Computed values

We ran r2SCAN+rVV10 on polar orthorhombic (Pca21) ZrO2 with N on 1.56% of the anion sites and F on 1.56% of the anion sites (stress-free, Zr32O62NF cell, lowest unconstrained path found for polarization reversal in 32 formula units) and found that its cell volume per cation at the saddle point is 34.02 Å3 and its computed band-gap energy (at the transition state) is 4.4 eV.